Simulation summary

crystal	symmetry	system	theory	calculated band gap [eV]
CrMo4Nb (110) surface	P4/mmm	t_film = 8.8 Å	PBEsol	0.00
NbS3SeW	Pm	isolated sheet, 2 monolayers	optB88-vdW	0.00
Rh5W (010) surface	Amm2	t_film = 5.4 Å	HSE06	0.00
Ru4Ti3Zn (11-20) surface	R-3m	t_film = 4.3 Å	HSE06	0.00